Calculated properties

formula & case & method & avg. NN distance r$_{NN}$ [Å] & out-of-plane distance between the outermost atoms [Å] & average Se-site bond length (3 nearest neighbors) [Å] \\
\hline
gallium selenide (GaSe) & atomically thin sheet, at the lattice parameters of GaS & PBEsol & 2.428 & 4.955 & 2.428 \\